According to r²SCAN, an In atom (neighbours O at 2.07, 2.10, 2.13, 2.17, 2.19 and 2.37 Å; nearest metal Ga at 3.09 Å; 5.01 Å from the defect) at an O vacancy (charge +1; the missing O was bonded to 3 In and 1 Ga; nearest metals In at 2.1 Å, In at 2.1 Å, Ga at 2.4 Å, In at 2.6 Å and In at 3.6 Å) in indium gallium oxide (amorphous, 3 In per 1 Ga) (remark: a learned potential made the glass; it may ionize in a larger cell; this form is never the stable one in HSE06) has a net s spin on the atom (in its PAW sphere) of 0.004 electrons, a net p spin on the atom (in its PAW sphere) of 0.003 electrons and a net d spin on the atom (in its PAW sphere) of 0.001 electrons. At the HSE06 ΔSCF on r2SCAN geometries level, an In atom (neighbours O at 2.07, 2.09, 2.19, 2.20 and 2.21 Å; nearest metal In at 3.23 Å; 2.36 Å from the defect) at an O vacancy (charge +2; the missing O was bonded to 1 In, 2 Ga and 1 Zn; nearest metals Ga at 2.3 Å, In at 2.4 Å, Ga at 2.5 Å, Ga at 2.8 Å and Zn at 2.9 Å) in InGaZnO4 with an amorphous structure (remark: not checked against measurements; a learned potential made the glass; without the cell's charged background, about 0.2 eV higher per unit of positive charge) shows a core-level In 3d binding-energy shift (relative to its element's mean in the defect-free film) of 0.53 eV. According to r2SCAN+rVV10, a free-standing (100)-cut slab of Pbca TiO2 (brookite) containing 6 layers of metal atoms (indexed to lattice parameters 9.2, 5.4 and 5.1 Å, peroxo groups on both faces, from 1 added O per 28 Å² cell on each) (remark: not checked against measurements) has a spacing between cation layers 1 and 2 (counted from the surface, mean of both faces) of 2.284 Å, a spacing between cation layers 2 and 3 (counted from the surface, mean of both faces) of 2.224 Å and a spacing between cation layers 3 and 4 (counted from the surface, mean of both faces) of 2.340 Å. According to PBEsol on r2SCAN+rVV10 geometries, (001)-oriented polar orthorhombic Hf0.5Zr0.5O2 (space group Pca2_1) between short-circuited (110)-oriented tungsten electrodes (8 cation planes thick, ordered alloy, bcc W strained to fit the film, abrupt single-domain model, polarization counted from cubic fluorite, with Al in place of all the outermost cations and 1/2 O removed for each outermost cation at its top interface, at the bottom electrode) (remark: the same calculation in r2SCAN+rVV10 missed its lab check; includes any change in the interface's bonding) has a change in the electron barrier on polarization switching (pointing away from the electrode minus toward it) of -0.35 eV. According to optB88-vdW//rev-vdW-DF2, CH3CH on Ru(10-11) (remark: the same calculation in rev-vdW-DF2 missed its lab check; some starts fell apart, so it may be short-lived) has a formation energy (against CH4(g) and H2(g)) of 0.79 eV. According to rev-vdW-DF2 with HSE06 band edges, a Si-for-In substitution in bixbyite indium oxide (Wyckoff 8a site with 6 O neighbours, mean distance 2.18 Å, chemical potentials set to the elemental phases) (remark: not checked against measurements) has a formation energy with Fermi level in mid gap of -3.43 eV and a most stable charge with Fermi level in mid gap of 1 e. At the ωB97X-D3(BJ) level, the gas-phase reaction Hf(N(CH3)2)3Cp + cyclo[NHSiH2NHSiH2] → Hf(cyclo[NSiH2NHSiH2])(N(CH3)2)2Cp + HN(CH3)2 (second reactant: a molecular model of a silazane ring of two Si; surface modeled: silicon nitride) shows a Hf-N distance (reacting bond in the first reactant) of 2.05 Å, a Hf-N Mayer bond order (reacting bond in the first reactant) of 1.04 and a Hirshfeld charge on the Hf in the first reactant of 0.63 e. According to r²SCAN, an O atom (bonded to 4 In; 3.32 Å from the defect) at an O vacancy (charge +2; the missing O was bonded to 3 In and 1 Zn; nearest metals In at 2.3 Å, Zn at 2.5 Å, In at 2.7 Å, In at 3.2 Å and In at 3.3 Å) in indium zinc oxide (amorphous, 1 In per 2 Zn) (remark: not checked against measurements; a learned potential made the glass; without the cell's charged background, about 0.2 eV higher per unit of positive charge; with the core hole its sign may differ) has an initial-state O 1s binding-energy shift (relative to its element's mean in the defect-free film) of -0.03 eV and an initial-state O 1s binding-energy shift (relative to the same atom without the defect) of 0.41 eV. At the optB88-vdW//r2SCAN+rVV10 level, the reaction MoCl5 → MoCl4* + Cl* at a full inhibitor layer of aniline (bound by aniline → C6H6N* + ½ H2; 3.4 per nm²) on bare WC(0001), ending in W (lateral cell area: 0.88 nm²) (remark: not checked against measurements; from a constrained structure, not a true saddle; the top may be a constrained point on the way into the layer) shows a transition-state energy (relative to the separated reactants) of -1.41 eV. According to transition-state theory on HSE06-D3(BJ)//r2SCAN+rVV10, the reaction N-H* + HfCpCl3 → N-Hf(C5H5)Cl2* + HCl (HfCpCl3 = trichloro(cyclopentadienyl)hafnium) at a full inhibitor layer of acetylacetone (enol) (bound by Hacac + NH2* → C5H7O2* + NH3; 3.4 per nm²), less one molecule per cell, on amorphous Si3N4 surface with 4.3 NH2 nm⁻² and 4.3 NH nm⁻² (supercell area 1.16 nm², p_gas = 10 Pa) (remark: not checked against measurements; from a constrained structure, not a true saddle; its edge-sharing tetrahedra may be unusually reactive; one patch of a glass that a learned potential made; the slab has a lower form; with estimated vibrations) has a Arrhenius activation energy of the reaction from the adsorbed state (250 °C) of 2.17 eV, a log10 of the rate constant of the reaction from the adsorbed state in s⁻¹ (250 °C) of -7.8 and a log10 of the reaction probability per collision (250 °C) of -19.3. According to scalar-relativistic r2SCAN, an isolated pair of neutral Rb and Cd atoms (lowest electronic state found, positive if the Cd end is positive) has a dipole moment (2.2 Å apart) of -7.54 D, a dipole moment (2.4 Å apart) of -7.61 D, a dipole moment (2.6 Å apart) of 0.54 D, a dipole moment (2.8 Å apart) of 0.05 D, a dipole moment (3 Å apart) of -0.41 D and a dipole moment (3.25 Å apart) of -0.91 D. According to B2GP-PLYP-D3(BJ)//ωB97X-D3(BJ), the gas-phase ion-pair formation e⁻ + Hf(NMe2)2(OH)2 → Hf(NMe2)(OH)2⁺ + NMe2⁻ + e⁻ (remark: not checked against measurements) has a thermochemical threshold energy at 0 K of 9.50 eV. At the optB88-vdW//rev-vdW-DF2 level, atomic N adlayer on Si-terminated CoSi2(111) (simulation cell of 1.12 nm² in the surface plane) (remark: not checked against measurements; the surface itself rearranges; may be far too high, as forms that rebuild the surface were set aside) shows a mean formation energy per adsorbate (13.5 per nm², against N2(g)) of -0.36 eV. At the binary-encounter-Bethe (BEB) theory on Hartree-Fock orbitals with an ωB97M-V threshold level, gaseous SnMeF3 (name: trifluoro(methyl)tin) (remark: not checked against measurements) shows a total electron-impact ionization cross section at 15 eV of 0.166 Å², a total electron-impact ionization cross section at 20 eV of 1.18 Å², a total electron-impact ionization cross section at 30 eV of 3.84 Å², a total electron-impact ionization cross section at 50 eV of 6.61 Å², a total electron-impact ionization cross section at 70 eV of 7.68 Å² and a total electron-impact ionization cross section at 100 eV of 8.06 Å². At the PBEsol on HSE06 geometries level, a Ge-for-Si substitution next to a missing C atom in 4H-silicon carbide (4H polytype, charge -1, spin 1/2, on the hexagonal site of C and the hexagonal site of Si, about C1 symmetry, nucleus: Ge with 3 C at 1.99 to 2.02 Å, part of the defect, 2.97 Å from the atom with the most spin) (remark: the isotropic part lacks core polarization) shows an isotropic ⁷³Ge hyperfine coupling a of -49.6 MHz and an axial ⁷³Ge hyperfine coupling b (A∥ = a + 2b) of -3.21 MHz. According to harmonic transition-state theory on rev-vdW-DF2, the reaction cyclo[CH(SiCl2)CHCHCHCH]* → cyclo[CH(SiCl)CHCHCHCH]* + Cl* on Si-terminated Mo3Si(110) (remark: this method missed its lab check on barriers) has a log10 of the forward rate constant in s⁻¹ (200 °C) of 7.5, a log10 of the forward rate constant in s⁻¹ (300 °C) of 8.4, a log10 of the forward rate constant in s⁻¹ (400 °C) of 9.0 and a log10 of the backward rate constant in s⁻¹ (300 °C, per site at unit coverages) of 10.9. At the r²SCAN level, Ta (tantalum) (space group Im-3m) (under uniaxial strain perpendicular to (100), in-plane lattice parameters fixed) (remark: past the first instability in r2SCAN) shows an in-plane normal stress (along [010], at the highest stress, positive in tension) of 37.2 GPa, an in-plane normal stress (perpendicular to [010] in the plane, at the highest stress, positive in tension) of 37.2 GPa, a shortest Ta-Ta distance (among the unstrained crystal's neighbours, at the highest stress) of 3.3 Å and a longest Ta-Ta distance (among the unstrained crystal's neighbours, at the highest stress) of 4.99 Å. According to r2SCAN ΔSCF on HSE06 geometries, an Al atom (bonded to 4 O at 1.72 to 1.78 Å; 3.4 Å from the defect's centre; 0.9 Å into the amorphous InGaZnO4 from the interface) at an O vacancy with added 2 F (charge 0; 0.5 Å into the amorphous Al2O3 from the interface) in a stack of all-amorphous Al2O3-on-InGaZnO4 stack (remark: atoms' shifts narrowly missed their lab check; one small model of the interface; includes a wider rearrangement of the stack; atoms move off their sites; the frozen core made Al's shifts 12% off in test molecules) has a core-level Al 2p binding-energy shift (relative to the same atom without the defect) of 0.10 eV. At the B2GP-PLYP-D3(BJ)//ωB97X-D3(BJ) level, the gas-phase dissociation Ta(vinyl)F4 → TaF4 + C2H3 (remark: not checked against measurements) shows a bond dissociation energy at 0 K of 3.48 eV. According to harmonic transition-state theory on RPBE//rev-vdW-DF2, the reaction SiH3OC(CH3)(CHC(CH3)(O))* → SiH2OC(CH3)(CHC(CH3)(O))* + H* on Co/Si-terminated CoSi(100) (remark: it probably has a faster way to split) has a log10 of the backward rate constant in s⁻¹ (300 °C, per site at unit coverages) of 9.5 and a log10 of the reaction probability per collision from the gas (300 °C) of 0.0. At the r2SCAN+rVV10 level, methoxo(methyl)bis(methylcyclopentadienyl)hafnium adsorbed on monoclinic ZrO2(-111), hydroxylated (4.5 bridging OH per nm²) (lateral cell area: 1.33 nm²) (remark: not checked against measurements; includes a rearrangement of the surface) shows a molecular adsorption energy (negative if bound) of -1.63 eV. According to ωB97M-V//ωB97X-D3(BJ), dissociative electron capture by gaseous GeFCl3 to give GeCl3⁻ and atomic fluorine (remark: not checked against measurements) has a thermochemical threshold energy at 0 K of 1.19 eV. At the ωB97M-V//ωB97X-D3(BJ) level, the gas-phase dissociative electron attachment e⁻ + AsH2(NHMe) → AsH2 + NHMe⁻ (remark: not checked against measurements) shows a thermochemical threshold energy at 0 K of 2.10 eV. According to r²SCAN, amorphous gallium zinc oxide (5:1 Ga:Zn) with one O replaced by N (on a threefold-coordinated O site with Ga neighbors at 1.83, 1.86 and 1.93 Å in the pristine host) (remark: a learned potential made the glass; not checked against measurements, and a related check on crystals missed; a single hole may be bound too weakly; one site in one model; includes a lasting rearrangement of the glass) has a transition level below conduction band (0/-1) of 1.00 eV and a transition level above valence band (0/-1) of 1.16 eV.